- Ag2 Ni1 (space group P-3m1): DFT-PBEsol lowest zone-centre optic mode frequency (negative when imaginary) 71.64 1/cm, refractive index n (λ = 589 nm) 2.338, refractive index n (λ = 193 nm) 1.188, optical constant k at λ = 193 nm 1.522
- Mo1 Se6 Ta1 Ti1 (space group P3m1): rVV10 (remark: without LO-TO splitting) top zone-centre optical mode 309 1/cm
- ordered Ba<sub>1.5</sub>Sr<sub>0.5</sub>MgSi<sub>2</sub>O<sub>7</sub> (space group Cm), under uniaxial strain of +1% in the [010] direction: DFT (r2SCAN) calculated minimum direct band gap 5.292 eV
- C<sub>5</sub>H<sub>7</sub>N<sub>11</sub>O<sub>6</sub> (space group P-1): r2SCAN+D4 calculated electronic band gap 1.9 eV
- Cr2 N5 Ru2 V1 (space group R3m): DFT (r2SCAN) (remark: doubtful) net spin moment 0.6 μ_B/atom
- Ge1 S2 Sr1 (space group P4/mmm): PET-OMat-S (machine-learned potential) (remark: without LO-TO splitting) top zone-centre optical mode 267 1/cm
- Al1 Mn2 S8 Ti3 (space group R-3m): PBEsol+SOC density of electronic states g(E) within roughly 0.4 eV on either side of the Fermi level 0.615 states/eV per atom, largest local spin magnetic moment μ<sub>spin</sub> 4.017 Bohr magnetons, magnitude of the largest atomic orbital magnetic moment 0.010 Bohr magnetons
- Au5 Ni1 P1 (space group P4/mmm): LAK (remark: doubtful: it includes the strain energy of another functional's geometry) formation energy per atom 0.3 eV atom⁻¹
- dolomite CaMgC<sub>2</sub>O<sub>6</sub> (space group R-3), +1.6% strain along [11-20], no Poisson relaxation: hybrid DFT (HSE06) m<sub>e</sub>* 1.51 m_e
- Rb2ScSbSe4 (space group P2/m): DFT-PBEsol (remark: doubtful) hole eff. mass (directional harmonic avg.) 0.497 m_e
- Ag1 Cu4 In2 Ni1 (space group Pm): SCAN (remark: doubtful: it includes the strain energy of another functional's geometry) formation energy per atom 0.0 eV atom⁻¹
- Mg1 S1 Sc3 (space group Cmmm): DFT-PBEsol volume 22 Å³ per atom